## CsNa2AsO4 [I-42m]
optB88-vdW results
computed smallest direct gap: 3.200 eV